At the r²SCAN level, Y$_{3}$TiPd$_{12}$ (space group P4/mmm) shows an imaginary part of the interband dielectric function at 0.5 eV of 21, an imaginary part of the interband dielectric function at 0.75 eV of 7.3, an imaginary part of the interband dielectric function at 1 eV of 12, an imaginary part of the interband dielectric function at 1.25 eV of 13, an imaginary part of the interband dielectric function at 1.5 eV of 22 and an imaginary part of the interband dielectric function at 2 eV of 21.
At the r²SCAN level, Sc4Pd3Zn2 (space group C2/m) shows an imaginary part of the interband dielectric function at 0.5 eV of 81, an imaginary part of the interband dielectric function at 0.75 eV of 38, an imaginary part of the interband dielectric function at 1 eV of 26, an imaginary part of the interband dielectric function at 1.25 eV of 21, an imaginary part of the interband dielectric function at 1.5 eV of 15 and an imaginary part of the interband dielectric function at 2 eV of 12.
According to r²SCAN, CoRh3Ga2 (space group P4/mmm) has an imaginary part of the interband dielectric function at 3 eV of 15 and an imaginary part of the interband dielectric function at 5 eV of 5.7.
At the r²SCAN level, SrAg$_{3}$Ge$_{2}$ (space group C2/m) shows an imaginary part of the interband dielectric function at 0.5 eV of 72, an imaginary part of the interband dielectric function at 0.75 eV of 31, an imaginary part of the interband dielectric function at 1 eV of 20, an imaginary part of the interband dielectric function at 1.25 eV of 16, an imaginary part of the interband dielectric function at 1.5 eV of 14 and an imaginary part of the interband dielectric function at 2 eV of 11.
At the r²SCAN level, Sc$_{3}$Cu$_{2}$Ga (space group P4/mmm) shows an imaginary part of the interband dielectric function at 3 eV of 10 and an imaginary part of the interband dielectric function at 5 eV of 9.5.
At the r²SCAN level, La5In2Ge (space group Pbam) shows an imaginary part of the interband dielectric function at 0.5 eV of 61, an imaginary part of the interband dielectric function at 0.75 eV of 45, an imaginary part of the interband dielectric function at 1 eV of 42, an imaginary part of the interband dielectric function at 1.25 eV of 31, an imaginary part of the interband dielectric function at 1.5 eV of 26 and an imaginary part of the interband dielectric function at 2 eV of 21.
At the r²SCAN level, CaCu$_{2}$Sb$_{2}$ (space group I4/mmm) shows an imaginary part of the interband dielectric function at 0.5 eV of 13, an imaginary part of the interband dielectric function at 0.75 eV of 18, an imaginary part of the interband dielectric function at 1 eV of 19, an imaginary part of the interband dielectric function at 1.25 eV of 26, an imaginary part of the interband dielectric function at 1.5 eV of 18 and an imaginary part of the interband dielectric function at 2 eV of 10.
At the r²SCAN level, Y$_{4}$Rh$_{7}$Sb$_{6}$ (space group Im$\bar{3}$m) shows an imaginary part of the interband dielectric function at 3 eV of 12 and an imaginary part of the interband dielectric function at 5 eV of 9.0.
According to r²SCAN, Sc3RhIn2Al3 (space group P-62m) has an imaginary part of the interband dielectric function at 0.5 eV of 51, an imaginary part of the interband dielectric function at 0.75 eV of 35, an imaginary part of the interband dielectric function at 1 eV of 25, an imaginary part of the interband dielectric function at 1.25 eV of 21, an imaginary part of the interband dielectric function at 1.5 eV of 20 and an imaginary part of the interband dielectric function at 2 eV of 19.
According to r2SCAN+rVV10, Sn$_{4}$AsTe$_{2}$Se (space group P2/m) has an imaginary part of the interband dielectric function at 3 eV of 16 and an imaginary part of the interband dielectric function at 5 eV of 3.1.
At the r²SCAN level, Y$_{2}$NiP$_{2}$ (space group P6$_{3}$/mmc) shows an imaginary part of the interband dielectric function at 3 eV of 9.2 and an imaginary part of the interband dielectric function at 5 eV of 8.1.
At the r²SCAN level, Ca$_{3}$YIn$_{12}$ (space group P4/mmm) shows an imaginary part of the interband dielectric function at 0.5 eV of 100, an imaginary part of the interband dielectric function at 0.75 eV of 57, an imaginary part of the interband dielectric function at 1 eV of 53, an imaginary part of the interband dielectric function at 1.25 eV of 50, an imaginary part of the interband dielectric function at 1.5 eV of 39 and an imaginary part of the interband dielectric function at 2 eV of 17.